Calculated properties

With r2SCAN meta-GGA, we obtain for Be2Si2P3Sb (C2, No. 5) a calculated density of 3.256 g cm⁻³, a mean NN distance of 2.229 Å, a cell parameter a of 11.74 Å, a cell parameter along the b axis of 5.286 Å, a unit-cell parameter c of 5.297 Å and an interaxial angle β in the conventional cell of 116.3 deg.
With r2SCAN meta-GGA, we obtain for HfRhCuZn (I-4m2, No. 119) a calculated density of 11.51 g cm⁻³, a mean NN distance of 2.732 Å, a cell parameter a of 3.972 Å, a unit-cell parameter c of 7.506 Å and an average Cu-site bond length (12 nearest neighbors) of 2.758 Å.
Measurements on MnMoO4 (monoclinic, C2/m) find a density of 4.05 g/cm³ (298 K). With r2SCAN meta-GGA, we obtain for wolframite-type manganese molybdate (remark: not the ground state) a calculated density of 5.284 g cm⁻³, a mean NN distance of 1.873 Å, a cell parameter a of 4.757 Å, a cell parameter along the b axis of 5.731 Å, a unit-cell parameter c of 4.955 Å and an interaxial angle β in the conventional cell of 90.58 deg.
With r2SCAN meta-GGA, we obtain for Hg3Se2Te (P31m, No. 157) a calculated density of 7.763 g cm⁻³, a mean NN distance of 2.709 Å, a cell parameter a of 7.737 Å, a unit-cell parameter c of 7.322 Å and an average Hg-site bond length (4 nearest neighbors) of 2.740 Å.
With DFT (PBEsol), we obtain for Li3O2 (R-3m, No. 166) a calculated density of 1.251 g cm⁻³, a mean NN distance of 1.781 Å, a cell parameter a of 6.162 Å and an average Li-site bond length (2 nearest neighbors) of 1.781 Å.
With HSE06 hybrid DFT, we obtain for NaAl2TaO6 (R-3, No. 148) a calculated density of 5.375 g cm⁻³, a mean NN distance of 1.882 Å, a cell parameter a of 5.136 Å, a unit-cell parameter c of 14.36 Å and an average Na-site bond length (6 nearest neighbors) of 2.298 Å.
With r2SCAN meta-GGA, we obtain for VMo5ZrN7 (R3m) (remark: doubtful) a calculated density of 8.214 g cm⁻³, a mean NN distance of 2.121 Å, a cell parameter a of 3.155 Å, a unit-cell parameter c of 50.65 Å and an average Mo-site bond length (6 nearest neighbors) of 2.190 Å.
With r2SCAN meta-GGA, we obtain for RuCuZn2 (P4_2/mmc, No. 131) a calculated density of 9.399 g cm⁻³, a mean NN distance of 2.557 Å, a cell parameter a of 6.088 Å and a unit-cell parameter c of 5.632 Å.
Calculations on MoAu2 (Immm, No. 71) with r2SCAN meta-GGA yield a calculated density of 16.36 g cm⁻³, a mean NN distance of 2.783 Å, a cell parameter a of 2.793 Å, a cell parameter along the b axis of 4.178 Å, a unit-cell parameter c of 8.521 Å and an average Au-site bond length (12 nearest neighbors) of 2.866 Å.
Calculations on YPo (P6_3/mmc, No. 194) with r2SCAN meta-GGA yield a calculated density of 7.738 g cm⁻³, a mean NN distance of 3.189 Å, a cell parameter a of 4.277 Å, a unit-cell parameter c of 8.069 Å and an average Y-site bond length (6 nearest neighbors) of 3.189 Å.
Calculations on AsSeI (C2/m, No. 12) with rVV10 yield a calculated density of 5.052 g cm⁻³, a mean NN distance of 2.730 Å, a cell parameter a of 13.90 Å, a cell parameter along the b axis of 3.986 Å, a unit-cell parameter c of 6.884 Å and an interaxial angle β in the conventional cell of 104.6 deg.
Calculations on Nb6WFe (Amm2) with DFT (PBEsol) yield a calculated density of 10.16 g cm⁻³, a mean NN distance of 2.744 Å, a cell parameter a of 4.490 Å, a cell parameter along the b axis of 6.400 Å, a unit-cell parameter c of 9.067 Å and an avg. 1NN shell distance (Nb site) of 2.854 Å.